DFT results

Calculations on a C atom (in C11H25HfN3; bonded to H, 2 C and Hf; one of 5 alike) of reacted HfCp(NMe2)3 (turned into C11H25HfN3 (with H2 from the slab, on O)) on α-quartz SiO2(0001) with 9.7 geminal silanols per nm² (coverage 0.70 per nm²) with PBEsol ΔSCF on r2SCAN+rVV10 geometries (remark: not checked against measurements; other products may be lower) yield a C 1s binding energy shift relative to C bonded to H, 2 C and Hf in gas-phase HfCp(NMe2)3 of 0.98 eV. With PBEsol ΔSCF on r2SCAN geometries, we obtain for a C substitutional on Al neighboring interstitial O (C$_\text{Al}$–O$_\text{i}$) in alpha-alumina (charge -1, atom: C with 3 O at 1.17 to 1.41 Å, part of the defect) (remark: such values missed their lab check; less sure, as charge may have moved towards the hole) a C 1s core-level binding energy shift relative to substitutional C on the Al site in charge state +1 of -2.82 eV. With r2SCAN ΔSCF on r2SCAN+rVV10 geometries, we obtain for a C atom (in C6H5S; bonded to H and 2 C, and to Co of the surface; C-C 1.43 to 1.44 Å, C-surface Co 2.04 Å; one of 2 alike) of reacted PhSH (split into C6H5S (on Co) and H (on Co)) on clean Co(0001) surface (surface coverage 1.19 nm⁻²) (remark: not checked against measurements; other products may be lower) a core-level C 1s binding-energy shift (relative to C bonded to H and 2 C in gaseous PhSH, 1.39 and 1.39 Å from its heavy neighbours, after adding the adsorbate-free surface's work function) of -1.05 eV, an initial-state part of the C 1s shift (relative to C bonded to H and 2 C in gaseous PhSH, 1.39 and 1.39 Å from its heavy neighbours, after adding the adsorbate-free surface's work function) of 1.82 eV and a final-state (screening) part of the C 1s shift (relative to C bonded to H and 2 C in gaseous PhSH, 1.39 and 1.39 Å from its heavy neighbours, after adding the adsorbate-free surface's work function) of -2.87 eV. With RPBE ΔSCF on r2SCAN+rVV10 geometries, we obtain for a C atom (bonded to 3 H and C) of intact adsorbed RuCpEt(CO)2 on clean Ru(0001) surface (surface coverage 0.99 nm⁻²) (remark: not checked against measurements; at best metastable, as a reacted form is lower; the hole is probably overscreened in this small cell; a charge-transfer final state, so the main line may lie higher) a core-level C 1s binding-energy shift (relative to C bonded to 3 H and C in gaseous RuCpEt(CO)2, after adding the adsorbate-free surface's work function) of -0.61 eV. Calculations on a C atom (bonded to 3 H and C) of intact adsorbed MeCHO on clean Mo(110) surface (surface coverage 0.89 nm⁻²) with RPBE ΔSCF on r2SCAN+rVV10 geometries (remark: not checked against measurements) yield a core-level C 1s binding-energy shift (relative to C bonded to 3 H and C in gaseous MeCHO, after adding the adsorbate-free surface's work function) of -2.24 eV. With PBEsol ΔSCF on r2SCAN+rVV10 geometries, we obtain for a C atom (in C12H30HfN3; bonded to 2 H, N and C; one of 6 alike) of the adsorbed product of the step N-H* + Hf(NEt2)4 → N-Hf(NEt2)3* + HNEt2 on β-Si$_3$N$_4$(0001) slab terminated by 6.0 NH$_2$ and 6.0 NH per square nanometer of surface (surface coverage 0.67 nm⁻²) (remark: not checked against measurements; the product may have lower forms) a core-level C 1s binding-energy shift (relative to C bonded to 2 H, N and C in gaseous Hf(NEt2)4) of -1.20 eV. With r2SCAN ΔSCF on r2SCAN+rVV10 geometries, we obtain for a C atom (in CH3; bonded to 3 H, and to Ir of the surface) of reacted ZnMe2 (split into CH3Zn (on Ir) and CH3 (on Ir)) on Ir(111) surface with a 1/4 ML (2×2) oxygen overlayer in fcc hollow sites (surface coverage 0.98 nm⁻²) (remark: not checked against measurements; other products may be lower) a core-level C 1s binding-energy shift (relative to C bonded to 3 H and Zn in gaseous ZnMe2, after adding the adsorbate-free surface's work function) of -1.41 eV, an initial-state part of the C 1s shift (relative to C bonded to 3 H and Zn in gaseous ZnMe2, after adding the adsorbate-free surface's work function) of 1.46 eV and a final-state (screening) part of the C 1s shift (relative to C bonded to 3 H and Zn in gaseous ZnMe2, after adding the adsorbate-free surface's work function) of -2.87 eV. Calculations on a C atom (in C5HF6O2; bonded to O and 2 C; one of 2 alike) of reacted hexafluoroacetylacetone (enol) (split into C5HF6O2 (on Hf) and H (on O)) on amorphous HfO2 with 6.7 OH per nm² (coverage 0.84 per nm²) with HSE06 ΔSCF on r2SCAN+rVV10 geometries (remark: not checked against measurements; one small patch, and a learned potential made the glass; other products may be lower; less sure, as electrons probably drifted into a level that the hole pulls down) yield a XPS chemical shift of C 1s referenced to C bound to O and 2 C in gaseous Hhfac, with bond lengths to heavy atoms of 1.23, 1.43 and 1.54 Å of -2.47 eV. With HSE06 ΔSCF, we obtain for a C atom (bonded to 1 C at 1.57 Å and 3 Si at 1.94 to 1.95 Å; 1.7 Å from the defect's centre; 3.2 Å into the 4H-SiC from the interface at the C face (000-1) of 4H-SiC) at a Si vacancy (charge +1; spin moment 1 μB; 3.9 Å into the 4H-SiC from the interface at the C face (000-1) of 4H-SiC) in a stack of SiO2 on the polar faces of 4H-SiC (model 4) (remark: atoms' shifts narrowly missed their lab check; one small model of the interface; the mean of any spin-split line; atoms move off their sites) a C 1s CLS vs. the mean BE inside defect-free 4H-SiC of 1.26 eV. With PBEsol ΔSCF on r2SCAN+rVV10 geometries, we obtain for a C atom (bonded to 2 H, O and C) of intact adsorbed EtOH on bare Si(100) p(2×2) surface with tilted dimers (surface coverage 0.85 nm⁻²) (remark: not checked against measurements; less sure, as electrons probably drifted into a level that the hole pulls down) a core-level C 1s binding-energy shift (relative to C bonded to 2 H, O and C in gaseous EtOH) of -0.20 eV. With RPBE ΔSCF on r2SCAN+rVV10 geometries, we obtain for a C atom (bonded to 3 H and N) of intact adsorbed HNEtMe on clean NiAl(110) slab (surface coverage 1.08 nm⁻²) (remark: not checked against measurements; the hole is probably overscreened in this small cell) a core-level C 1s binding-energy shift (relative to C bonded to 3 H and N in gaseous HNEtMe, after adding the adsorbate-free surface's work function) of -0.62 eV. With r2SCAN ΔSCF, we obtain for a P substitutional on Si neighboring interstitial H (P$_\text{Si}$–H$_\text{i}$) in 4H-silicon carbide [No. 186] (4H polytype, charge 0, on the Si site with 4 C at 1.89 to 1.90 Å, atom: C with 3 Si at 1.90 to 1.91 Å and 1 P at 1.98 Å, 2.0 Å from the defect) (remark: such values missed their lab check) a C 1s binding energy shift with respect to the corresponding site in the pristine bulk of 0.16 eV, a C 1s BE shift referenced to the mean over C sites in the pristine host of 0.19 eV, an initial-state C 1s binding-energy shift with respect to the corresponding site in the pristine crystal of 0.35 eV and a final-state term of the C 1s CLS (referenced to the equivalent site in the defect-free bulk) of -0.19 eV. Calculations on a C atom (bonded to 3 H and O) of intact adsorbed MeOH on clean GaAs(110) slab (surface coverage 0.74 nm⁻²) with HSE06 ΔSCF on r2SCAN+rVV10 geometries (remark: not checked against measurements; less sure, as electrons probably drifted into a level that the hole pulls down) yield a C 1s binding energy shift relative to C bonded to 3 H and O in gas-phase methanol of -0.51 eV. Calculations on a C atom (in C4H10AlO; bonded to 3 H and C; one of 2 alike) of the adsorbed product of the step N-H* + AlMe2(OiPr) → N-AlMe(OiPr)* + CH4 on NH$_2$/H-terminated AlN(10$\bar{1}$0) (one NH$_2$ on each top-layer Al, one H on each top-layer N) (surface coverage 1.08 nm⁻²) with r2SCAN ΔSCF on r2SCAN+rVV10 geometries (remark: not checked against measurements; the product may have lower forms) yield a shift in carbon 1s binding energy from that of carbon bonded to 3 H and one C in gaseous dimethylaluminium isopropoxide of -1.03 eV, an initial-state part of the C 1s shift (relative to C bonded to 3 H and C in gaseous AlMe2(OiPr)) of 0.06 eV and a final-state (screening) part of the C 1s shift (relative to C bonded to 3 H and C in gaseous AlMe2(OiPr)) of -1.09 eV. With r2SCAN ΔSCF on r2SCAN+rVV10 geometries, we obtain for a C atom (in C6H5CoO; bonded to H, 2 C and Co; one of 5 alike) of the adsorbed product of the step CoCp(CO)2 → Co(C5H5)(CO)* + CO* on clean W(110) surface (surface coverage 0.88 nm⁻²) (remark: not checked against measurements; the product may have lower forms) a core-level C 1s binding-energy shift (relative to C bonded to H, 2 C and Co in gaseous CoCp(CO)2, after adding the adsorbate-free surface's work function) of -1.38 eV, an initial-state part of the C 1s shift (relative to C bonded to H, 2 C and Co in gaseous CoCp(CO)2, after adding the adsorbate-free surface's work function) of 0.88 eV and a final-state (screening) part of the C 1s shift (relative to C bonded to H, 2 C and Co in gaseous CoCp(CO)2, after adding the adsorbate-free surface's work function) of -2.26 eV. With r2SCAN ΔSCF on r2SCAN+rVV10 geometries, we obtain for a C atom (bonded to 3 H and Si; one of 2 alike) of intact adsorbed SiMe2Cl2 on clean RuAl(110) slab (surface coverage 1.00 nm⁻²) (remark: not checked against measurements; at best metastable, as a reacted form is lower; the hole is probably overscreened in this small cell) a core-level C 1s binding-energy shift (relative to C bonded to 3 H and Si in gaseous SiMe2Cl2, after adding the adsorbate-free surface's work function) of -0.74 eV and a final-state (screening) part of the C 1s shift (relative to C bonded to 3 H and Si in gaseous SiMe2Cl2, after adding the adsorbate-free surface's work function) of -1.85 eV. With r2SCAN ΔSCF on r2SCAN+rVV10 geometries, we obtain for a C atom (in C2H6N; bonded to 3 H and N; one of 2 alike) of the adsorbed product of the step Ge-H* + SiMe3(NMe2) → Ge-NMe2* + SiHMe3 on H–Ge(100)(2×1) with one Ge–H bond per dimer atom (surface coverage 0.78 nm⁻²) (remark: not checked against measurements; the product may have lower forms) a XPS chemical shift of C 1s with respect to C bonded to 3 H and one N in gaseous (dimethylamino)trimethylsilane of -1.22 eV, a C 1s XPS binding energy shift due to initial-state effects, relative to C attached to 3 H and N in N-(trimethylsilyl)dimethylamine (TMSDMA) vapor of 0.39 eV and a C 1s XPS shift, final-state part (ref. C bonded to 3 H and 1 N in SiMe3(NMe2) gas) of -1.61 eV. With RPBE ΔSCF on r2SCAN+rVV10 geometries, we obtain for a C atom (bonded to 3 H and N; one of 4 alike) of intact adsorbed SiMe2(NMe2)2 on pristine C54 TiSi$_2$(001) (surface coverage 0.64 nm⁻²) (remark: not checked against measurements; the thin slab distorts; the surface is metastable, as it has a lower form) a ΔBE(C 1s) vs. C bonded to 3 H and N in Me2Si(NMe2)2(g) after adding Φ of the adsorbate-free surface of -1.04 eV.